First-principles data

[PBEsol] Cr₇Ni in Im3̄m (remark: doubtful): electronic density of states near the Fermi level (within about 0.2 eV) = 0.877 states/eV per atom, electron spin polarization in an energy window around EF = 0.38 %, shear modulus (VRH average) = 122.1 GPa, Hill-averaged Young's modulus = 309.8 GPa, elastic stiffness coefficient c11 = 381.6 GPa, elastic stiffness coefficient c12 = 143.4 GPa
[LDA] ZrSnS4 in C2/m: electronic density of states near the Fermi level (within about 0.2 eV) = 0.154 states/eV per atom
[r²SCAN] BaGdGe₂ in Cmcm: electronic density of states near the Fermi level (within about 0.2 eV) = 0.321 states/eV per atom, electron spin polarization in an energy window around EF = 13.79 %, maximum local spin moment = 7.241 Bohr magnetons
[LDA] WPt₆Zn in P4/mmm: electronic density of states near the Fermi level (within about 0.2 eV) = 0.530 states/eV per atom
[PBEsol] AlRuNi₂C in P4/mmm: electronic density of states near the Fermi level (within about 0.2 eV) = 0.498 states/eV per atom, shear modulus (VRH average) = 103.3 GPa, Hill-averaged Young's modulus = 271.3 GPa, elastic stiffness coefficient c11 = 395.1 GPa, elastic stiffness coefficient c12 = 170.4 GPa, elastic stiffness coefficient c13 = 129.4 GPa
[PBEsol] GdAl₂ in Fd3̄m: electronic density of states near the Fermi level (within about 0.2 eV) = 0.531 states/eV per atom, electron spin polarization in an energy window around EF = -26.61 %, maximum local spin moment = 6.923 Bohr magnetons
[PBEsol] Hf4Mo in C2/m: electronic density of states near the Fermi level (within about 0.2 eV) = 1.035 states/eV per atom, energy per atom referenced to the R3̄m structure = 12.73 meV/atom
[HSEsol] Ca₂Ir₃Si in R3̄m: electronic density of states near the Fermi level (within about 0.2 eV) = 0.406 states/eV per atom
[rVV10] Zr₃Se₂ in I4/mmm, 1.5 GPa: electronic density of states near the Fermi level (within about 0.2 eV) = 0.425 states/eV per atom
[rSCAN] Ti₄MoRh₃ in P4/mmm: electronic density of states near the Fermi level (within about 0.2 eV) = 0.800 states/eV per atom
[PBEsol+SOC] Ti₂Co₃Ni₂Al₃ in P4mm, in the unit cell of Ti₂Ru₃Ni₂Al₃: electronic density of states near the Fermi level (within about 0.2 eV) = 0.733 states/eV per atom, maximum local spin moment = 1.091 Bohr magnetons, largest magnitude of the atomic orbital moment μL = 0.040 Bohr magnetons
[revTPSS] Fe₃As in Pm3̄m: electronic density of states near the Fermi level (within about 0.2 eV) = 0.715 states/eV per atom, mean Fermi velocity ⟨vF⟩ = 3.733 10⁵ m/s, electron spin polarization in an energy window around EF = -24.22 %, maximum local spin moment = 2.567 Bohr magnetons
[MS-PBEl] Zr₃W₃Ir₂ in Pmm2: electronic density of states near the Fermi level (within about 0.2 eV) = 0.667 states/eV per atom
[r²SCAN] Ga₂AlN₂P in P3m1, 15 GPa: electronic density of states near the Fermi level (within about 0.2 eV) = 0.090 states/eV per atom
[r²SCAN] Sc₄ZrAg₅ in P4/mmm: electronic density of states near the Fermi level (within about 0.2 eV) = 0.882 states/eV per atom
[r²SCAN] SrIrNiBiSb in P4/nmm: electronic density of states near the Fermi level (within about 0.2 eV) = 0.686 states/eV per atom
[PBEsol] BaLa₂N₂ in I4/mmm, in the unit cell of BaY₂N₂: electronic density of states near the Fermi level (within about 0.2 eV) = 0.555 states/eV per atom
[OFR2] Sc5RhPd4 in P4/mmm: electronic density of states near the Fermi level (within about 0.2 eV) = 0.597 states/eV per atom
[r²SCAN] Y₂Ga₂Se in R3̄m, (0001)-plane biaxial strain: +3%: electronic density of states near the Fermi level (within about 0.2 eV) = 0.234 states/eV per atom, total energy per atom referenced to zero strain = 21.46 meV/atom, average in-plane stress (σxx + σyy)/2 (tensile > 0) = 4.942 GPa
[MS0] Sc₅OsPd₄ in P4/mmm: electronic density of states near the Fermi level (within about 0.2 eV) = 0.481 states/eV per atom
[r²SCAN] TiAu₂Ag₆ in C2/m: electronic density of states near the Fermi level (within about 0.2 eV) = 0.451 states/eV per atom
[LAK] BaFeN₃ in Pmc2₁: electronic density of states near the Fermi level (within about 0.2 eV) = 0.198 states/eV per atom
[r2SCAN+rVV10] NbMnNiAl in F4̄3m: electronic density of states near the Fermi level (within about 0.2 eV) = 0.762 states/eV per atom, mean Fermi velocity ⟨vF⟩ = 2.879 10⁵ m/s
[PBEsol] ScCdGa in P6̄m2, in the unit cell of ScAgGa: electronic density of states near the Fermi level (within about 0.2 eV) = 0.639 states/eV per atom, mean Fermi velocity ⟨vF⟩ = 4.701 10⁵ m/s
[PBEsol] Mn₂Hg₂S₃Te in Pmmm (remark: not the ground state): electronic density of states near the Fermi level (within about 0.2 eV) = 0.276 states/eV per atom, electron spin polarization in an energy window around EF = 39.07 %, maximum local spin moment = 4.369 Bohr magnetons
[r²SCAN] PtAg₃ in I4/mmm, in the unit cell of PtZn₃: electronic density of states near the Fermi level (within about 0.2 eV) = 0.256 states/eV per atom, mean Fermi velocity ⟨vF⟩ = 10.23 10⁵ m/s, shear modulus (VRH average) = 71.33 GPa, Hill-averaged Young's modulus = 199.8 GPa, elastic stiffness coefficient c11 = 388.4 GPa, elastic stiffness coefficient c12 = 357.0 GPa
[HSE12s] WRu₃CoSi₅ in P4mm, under biaxial strain of +2.4% in the (001) plane, other dimensions fixed: electronic density of states near the Fermi level (within about 0.2 eV) = 0.410 states/eV per atom, total energy per atom referenced to zero strain = 27.00 meV/atom, average in-plane stress (σxx + σyy)/2 (tensile > 0) = 13.71 GPa
[SCAN] LaPd₂GeSb in P4/nmm: electronic density of states near the Fermi level (within about 0.2 eV) = 0.401 states/eV per atom
[r²SCAN] Ru3Ni3Ge2Si2 in Cm, -0.5% biaxial strain in the (010) plane: electronic density of states near the Fermi level (within about 0.2 eV) = 0.654 states/eV per atom, total energy per atom referenced to zero strain = 0.488 meV/atom, average in-plane stress (σxx + σyy)/2 (tensile > 0) = -1.133 GPa
[PBEsol] YAu₂Sn₂ in P4/nmm: electronic density of states near the Fermi level (within about 0.2 eV) = 0.314 states/eV per atom
[HSE06] Sr₄AuZn₃ in Pmm2, (001)-plane biaxial strain: -3%: electronic density of states near the Fermi level (within about 0.2 eV) = 0.673 states/eV per atom, average in-plane stress (σxx + σyy)/2 (tensile > 0) = -1.230 GPa
[r2SCAN+D3(BJ)-ATM] V₄ZnC₂As in P6̄m2, uniaxial strain ∥ [112̄0]: -1.5%: electronic density of states near the Fermi level (within about 0.2 eV) = 0.505 states/eV per atom, total energy per atom referenced to zero strain = 2.388 meV/atom, uniaxial stress σ (positive in tension) = -4.484 GPa